Calculated properties

Within collision-limit rate theory on PBE0-D3(BJ)//ωB97X-D3(BJ), the ligand-exchange pathway from HfF4 + GeH4 to HfHF3 + GeH3F in the gas phase (remark: not checked against measurements; no saddle was found, and the real rate may be far lower) is found to have a log10 of the upper-bound bimolecular rate constant in cm³/(molecule·s) at 100 °C (high-pressure limit) of -30.9, a log10 of the upper-bound bimolecular rate constant in cm³/(molecule·s) at 200 °C (high-pressure limit) of -26.1, a log10 of the upper-bound bimolecular rate constant in cm³/(molecule·s) at 300 °C (high-pressure limit) of -22.9 and a log10 of the upper-bound bimolecular rate constant in cm³/(molecule·s) at 400 °C (high-pressure limit) of -20.7.
Within collision-limit rate theory on PW6B95-D3(BJ)//ωB97X-D3(BJ), the ligand-exchange pathway from TaH2F3 + BH3 to TaH3F2 + BH2F in the gas phase (remark: not checked against measurements; no saddle was found, and the real rate may be far lower; the pair may be trapped as a complex) is found to have a log10 of the upper-bound bimolecular rate constant in cm³/(molecule·s) at 100 °C (high-pressure limit) of -10.9, a log10 of the upper-bound bimolecular rate constant in cm³/(molecule·s) at 200 °C (high-pressure limit) of -10.4, a log10 of the upper-bound bimolecular rate constant in cm³/(molecule·s) at 300 °C (high-pressure limit) of -10.1 and a log10 of the upper-bound bimolecular rate constant in cm³/(molecule·s) at 400 °C (high-pressure limit) of -9.9.
the gas-phase ligand exchange ScCp2Cl + Al(CH3)3 → Sc(CH3)CpCl + Al(CH3)2Cp was studied in collision-limit rate theory on PW6B95-D3(BJ)//ωB97X-D3(BJ) (remark: not checked against measurements; no saddle was found, and the real rate may be far lower), where its log10 of the upper-bound bimolecular rate constant in cm³/(molecule·s) at 100 °C (high-pressure limit) equals -28.7, its log10 of the upper-bound bimolecular rate constant in cm³/(molecule·s) at 200 °C (high-pressure limit) equals -24.4, its log10 of the upper-bound bimolecular rate constant in cm³/(molecule·s) at 300 °C (high-pressure limit) equals -21.6 and its log10 of the upper-bound bimolecular rate constant in cm³/(molecule·s) at 400 °C (high-pressure limit) equals -19.6.
Within collision-limit rate theory on r²SCAN-D4//ωB97X-D3(BJ), the vapor-phase conversion of RhH(CO)3 into RhH2(GeH3)(CO)3 via GeH4 oxidative addition (remark: the same calculation in ωB97M-V missed its lab check on rates; no saddle was found, and the real rate may be far lower; may be far slower at low pressure) is found to have a log10 of the upper-bound bimolecular rate constant in cm³/(molecule·s) at 100 °C (high-pressure limit) of -9.5, a log10 of the upper-bound bimolecular rate constant in cm³/(molecule·s) at 200 °C (high-pressure limit) of -9.5, a log10 of the upper-bound bimolecular rate constant in cm³/(molecule·s) at 300 °C (high-pressure limit) of -9.4 and a log10 of the upper-bound bimolecular rate constant in cm³/(molecule·s) at 400 °C (high-pressure limit) of -9.4.